DFT results

Within HSE06 (relaxed in HSE06), interstitial F in non-crystalline In-Zn oxide of metal ratio In:Zn = 5:1 (at a site where it rests at charge -1 as a fluoride ion, with F bonded to Zn at 2.01 Å, In at 2.14 Å, Fermi level at the conduction band minimum, against ½F2) (remark: a learned potential made the glass; not checked against measurements; one site in one model) is found to have an E^f (q = -1) of -2.49 eV.
Within r2SCAN+rVV10//rev-vdW-DF2, Ni(tmeda)Cl adsorbed on Al/Ni-terminated NiAl(110) (tmeda: tetramethylethylenediamine) (remark: the same calculation in rev-vdW-DF2 missed its lab check; some starts fell apart, so it may be short-lived) is found to have an E_form (ref. Ni(s), CH4(g), NH3(g), HCl(g), H2(g)) of 4.11 eV.
Within rev-vdW-DF2, Co(CH2CCH2)/Co(0001) (remark: this method missed its lab check) is found to have a formation energy E_f with respect to solid cobalt and gaseous CH4 and H2 of 3.69 eV.
Within optB88-vdW//rev-vdW-DF2, SiBrCl2 adspecies on the Si termination of TaSi2(10-12) (remark: the same calculation in rev-vdW-DF2 missed its lab check; some starts fell apart, so it may be short-lived) is found to have a formation energy with HCl(g), SiH4(g), HBr(g) and H2(g) as reference species of -3.45 eV.